Calculated properties

r2SCAN+rVV10 run on BaPdS2 (Cmcm, #63) finished: distance to the next valence band = 0.36 eV
r2SCAN+rVV10 run on zinc-blende AsIn finished: distance to the next valence band = 0.00 eV